Computed values

formula & case & method & remark & shortest Ta–Se interatomic distance [angstrom] \\
\hline
one Ta atom on free-standing monolayer 1H-WSe2 with O in place of one Se of the upper face & at its deepest site & r²SCAN+rVV10 & a lower state that displaces an atom of the sheet isn't counted & 2.51 \\